{"compound": "amorphous 3:2:1 indium-gallium-zinc oxide", "system": "Ga atom (bonded to 4 O; to 5 O without the defect; 3.77 Å from the defect) at interstitial H (charge -1; as H on metal; nearest metals Zn at 1.7 Å, In at 2.0 Å, Ga at 3.0 Å, In at 3.3 Å and Zn at 3.4 Å)", "method": "HSE06 on r2SCAN geometries", "remark": "such values missed their lab check; a learned potential made the glass; usually not the lowest form at this charge; includes a lasting rearrangement of the glass", "quadrupole coupling C_Q of ⁷¹Ga [MHz]": 14.5}
{"compound": "amorphous 1:1:2 indium-gallium-zinc oxide", "system": "Ga atom (neighbours O at 1.82, 1.85 and 1.86 Å; H at 1.65 Å; nearest metal Ga at 3.01 Å; 1.65 Å from the defect) at an O vacancy holding one H (charge +1; as H on metal; the missing O was bonded to 1 Ga and 2 Zn; nearest metals Ga at 1.9 Å, Zn at 1.9 Å, Zn at 2.5 Å, Ga at 3.3 Å and Zn at 3.4 Å)", "method": "HSE06 on r2SCAN geometries", "remark": "such values missed their lab check; a learned potential made the glass", "quadrupole coupling C_Q of ⁷¹Ga [MHz]": -9.5, "field-gradient asymmetry η": 0.26}
{"compound": "amorphous ternary oxide containing gallium and zinc in a mole ratio of 5 to 1", "system": "Ga atom (bonded to 4 O; 3.40 Å from the defect) at an O vacancy with one H 2.9 Å away (charge -1; as H on metal; the missing O was bonded to 3 Ga; the metals nearest to the vacant site are Ga at 1.6 Å, Ga at 1.6 Å, Ga at 2.1 Å, Ga at 3.4 Å and Ga at 3.4 Å)", "method": "HSE06 on r2SCAN geometries", "remark": "such values missed their lab check; a learned potential made the glass; metals trap two of the electrons", "quadrupole coupling C_Q of ⁷¹Ga [MHz]": 16.3}
{"compound": "amorphous InGaZnO4 generated with a cooling rate of 3 K/ps", "system": "Ga atom (bonded to 4 O; 3.64 Å from the defect) at an O vacancy (charge 0; the missing O was bonded to 1 In, 1 Ga and 1 Zn; nearest metals Ga at 1.6 Å, Zn at 1.6 Å, In at 1.9 Å, Ga at 3.5 Å and Ga at 3.6 Å)", "method": "r2SCAN", "remark": "such values missed their lab check; a learned potential made the glass", "quadrupole coupling C_Q of ⁷¹Ga [MHz]": 12.5, "field-gradient asymmetry η": 0.36}